Computed values

1. Na(H3PO4)(HSO4) (P21), electron transport: r2SCAN with spin–orbit coupling Seebeck coefficient at 300 K (doping 1e+18 per cm³) -412 μV/K, Seebeck coefficient at 300 K (doping 1e+19 per cm³) -220 μV/K, Seebeck coefficient at 300 K (doping 1e+20 per cm³) -72 μV/K